Calculated properties

Calculations on an ultrathin sheet of Sb₂SeTe₂ with MS2 (remark: doubtful) yield an electron affinity of 4.3 eV.